Compound & Symmetry & System & Theory & Calculated VBM–CBM gap [eV] \\
\hline
CaSr₅O₆ & C2/m & - & HSE06 & 4.82 \\
CuAg₄Ir₃ & P2/m & - & r2SCAN & 0.00 \\
NiCoZr₂Sb₂ & P4̄m2 & - & HSE06 & 0.00 \\
Ga₃Ca₃Si₂SbO₁₄ & P321 & -1.5% biaxial strain in the (0001) plane & HSE06 & 5.58 \\